Computed values

compound, symmetry, system, theory, remark, activation volume for migration (positive when the barrier increases with pressure) [Å^3], "biaxial strain sensitivity of the activation energy for migration, (001) plane, tension positive, signed minimum over orientations [meV/%]", highest slope of migration energy vs. tensile biaxial strain in the (001) plane among hop orientations [meV/%], "min. dE_m/dε over orientations (uniaxial stress ∥ [110], tensile ε > 0) [meV/%]", "maximum strain derivative of the migration barrier over orientations, uniaxial stress along [110] (tensile strain positive) [meV/%]"
zinc-blende GaAs, F-43m, "Hf migration by the vacancy mechanism, path: the lowest for long-range travel, on Ga's site, paired with a vacancy of Ga, charge -2", HSE06, a rival form or path lies close; the same calculation in r2SCAN missed its lab check, 1.6, -56, 46, -38, 47